DFT results

Calculations on orthorhombic IrCoY in Imma with DFT (r2SCAN) yield a magnetization of 0.40 T and a Fermi-level spin polarization of -38 %. Calculations on monoclinic C₁₃H₁₀N₂O₄ in P2₁ with r2SCAN+rVV10 shifted to the HSE06 gap yield a photon energy hν at the 1 per micron onset of direct absorption of 4.06 eV, a calculated optical absorption onset relative to E_g of 0.88 eV, a photon energy hν at the 10 per micron onset of direct absorption of 4.10 eV, an optical absorption coefficient for vertical transitions at a wavelength of 589 nm of 0.00 per μm and a limiting efficiency of a 0.5-micrometre-thick solar cell based on the direct absorption spectrum of 0.1 %. With r2SCAN+rVV10, we obtain for monoclinic C₆H₇NO₃ in P2₁/m a carbon 2p occupation number per atom of 2.6, an occupied C 2p band center relative to the valence band maximum of -4.47 eV, a hydrogen 1s occupation number per atom of 0.7, an occupied H 1s band center relative to the valence band maximum of -4.55 eV, an oxygen 2p occupation number per atom of 4.2 and an occupied O 2p band center relative to the valence band maximum of -3.86 eV. Calculations on CsLaMgTe3 in Cmcm with r2SCAN+rVV10 yield a nearest-neighbour Mg–Te distance of 2.77 angstrom, a nearest-neighbour La–Te distance of 3.24 angstrom and a nearest-neighbour Cs–Te distance of 3.83 angstrom. Calculations on MnAlSiO5 in Pnnm with hybrid DFT (HSE06) yield a calculated minimum direct band gap of 4.07 eV. Calculations on Ta7Mo in C2/m with DFT (r2SCAN) yield a N(E_F) with SOC of 1.04 per eV per atom. Calculations on monoclinic Ir₄AgS₈ in C2/m with DFT (r2SCAN) yield an Ag 4d projected DOS at the Fermi level (states/eV per Ag atom) of 0.009, an Ir 5d projected DOS at the Fermi level (states/eV per Ir atom) of 0.38 and a S 3p projected DOS at the Fermi level (states/eV per S atom) of 0.31. Calculations on tetragonal GaZn₄Ca₅ in P4/mmm with DFT (r2SCAN) yield an imaginary part of the dielectric constant due to interband transitions at 0.5 eV of 44, an imaginary part of the dielectric constant due to interband transitions at 0.75 eV of 19, an imaginary part of the dielectric constant due to interband transitions at 1 eV of 9.6, an imaginary part of the dielectric constant due to interband transitions at 1.25 eV of 6.7, an imaginary part of the dielectric constant due to interband transitions at 1.5 eV of 6.6 and an imaginary part of the dielectric constant due to interband transitions at 2 eV of 9.1. With DFT (r2SCAN), we obtain for Ba4La2Cu2O9 in P-4n2 a V/N of 16.6 Å3/atom. With DFT (r2SCAN), we obtain for Ta2GaC in R3m a CIELAB lightness L* of 74, an a* of 2, a CIE 1976 b* coordinate of 2 and a chroma in the CIE L*a*b* colour space of 2. Calculations on orthorhombic Pd₅LaSb₂ in Immm with DFT (r2SCAN) yield a real part ε_1 of the complex permittivity for 633 nm light of -2.9 and an imaginary relative permittivity (2nk) at 633 nm of 14. With DFT (r2SCAN), we obtain for tetragonal CdCu₂Ca₅ in I4/mcm an imaginary part of the dielectric constant due to interband transitions at 3 eV of 2.8 and an imaginary part of the dielectric constant due to interband transitions at 5 eV of 3.2. With DFT (r2SCAN), we obtain for tetragonal PbSrLi₂O₄ in I4̄2m a V/N of 13.2 Å3/atom. Calculations on orthorhombic GaLi₂ in Cmcm with DFT (r2SCAN) yield a volume-normalized absorption cross section of a small nanosphere in water (400–700 nm) of 16 μm²/μm³ and a volume-normalized absorption cross section of a small nanosphere in water (700–1350 nm) of 12 μm²/μm³. Calculations on Rb2MoO4 in C2/m with DFT (r2SCAN) yield a bandgap pressure coefficient α_P of 24.1 meV/GPa, a calculated bandgap volume deformation potential α_V of -0.68 eV, a calculated direct band gap deformation potential ∂E_g,dir/∂ln V of -0.52 eV and a B of 28.2 GPa. With DFT (r2SCAN), we obtain for AlNb₄C₃ MAX phase a ħω_p of 3.08 eV, a root mean square (RMS) electron velocity on the Fermi surface of 4.11 ×10⁵ m/s, a product of electrical resistivity ρ and carrier mean free path λ of 22.4 ×10⁻¹⁶ Ω m², a smallest intraband plasma frequency of 2.28 eV, a maximum Drude plasma frequency of 3.42 eV and a resistivity–mean free path product along the best axis of 18.7 ×10⁻¹⁶ Ω m². Calculations on orthorhombic Ga₂Rb₂P₂S₉ in Pmn2₁ with r2SCAN+rVV10 yield a m_h* (∥ b) of 1.5 m_0, a m_h* (∥ c) of 4.9 m_0 and a hole effective mass along a of 10 m_0. Calculations on orthorhombic Zn₂AuMg in Pmmn with DFT (r2SCAN) yield an average net Bader charge per Mg atom of 1.61 e, an average net Bader charge per Au atom of -1.48 e and an average net Bader charge per Zn atom of -0.06 e. Calculations on orthorhombic Bi₂MgCa₂ in Cmc2₁ with r2SCAN shifted to the HSE06 gap+SOC yield a calculated optical absorption onset relative to E_g of 0.59 eV, a photon energy hν at the 10 per micron onset of direct absorption of 1.77 eV, an optical absorption coefficient for vertical transitions at a wavelength of 589 nm of 22 per μm and a limiting efficiency of a 0.5-micrometre-thick solar cell based on the direct absorption spectrum of 2.7 %. With DFT (r2SCAN), we obtain for La3YMg4 in P4/mmm a shear modulus of 22.0 GPa, a modulus of elasticity of 55.0 GPa, a Poisson ratio of 0.25, a density of 4.10 g/cm³, a B of 36.2 GPa and a universal anisotropy factor A_U of 2.8. With r2SCAN+U, we obtain for NiMnV4O12 in C2 a V/N of 13.6 Å3/atom. With DFT (r2SCAN), we obtain for orthorhombic CuHo₂Ge₆ in Amm2 a nearest-neighbour Cu–Ge distance of 2.30 angstrom, a Ge–Ge nearest-neighbor distance of 2.46 angstrom and a nearest-neighbour Ho–Ge distance of 2.97 angstrom. Calculations on tetragonal HfSc₂As₃ in I4/mmm with DFT (r2SCAN) yield a CIELAB lightness L* of 68, an a* of 0.00, a CIE 1976 b* coordinate of -3 and a chroma in the CIE L*a*b* colour space of 3. With DFT (r2SCAN), we obtain for Zintl phase sodium thallide a ħω_p of 3.72 eV, a root mean square (RMS) electron velocity on the Fermi surface of 7.57 ×10⁵ m/s and a product of electrical resistivity ρ and carrier mean free path λ of 28.7 ×10⁻¹⁶ Ω m².